Computed values

As measured, HfN (Fm-3m) has a formation enthalpy of -369 kJ/mol (cubic, 298 K). According to GGA-PBE, rock-salt hafnium(III) nitride has a formation energy of -1.83 eV/atom. As measured, NaOH (Cmcm) has a formation enthalpy of -425.8 kJ/mol (298 K). At the PBEsol+D3 level, caustic soda (NaOH) in R3m shows a formation energy of -1.45 eV/atom. According to PET-OMat-S (machine-learned potential), Ti₂Ta₂Al₅Ni in P4mm has a formation energy of -0.39 eV/atom. At the MACE-MPA-0 (machine-learned potential) level, MgPb₂Se₂Te in Imm2 shows a formation energy of -0.66 eV/atom.